Calculated properties

r2SCAN+rVV10 gives gallium-doped Hf0.5Zr0.5O2, monoclinic P21/c polymorph, 12.5% cation-site substitution, 3.12% of O sites vacant as compensation (lattice-matched to the polar phase's (111) plane under 0% biaxial strain, own minimum-energy orientation, cation disorder from a single Hf14Zr14Ga4O62 SQS) (remark: not checked against measurements; the monoclinic phase is strongly distorted) a ΔE vs. polar Pca21 film of 25.2 meV per formula unit.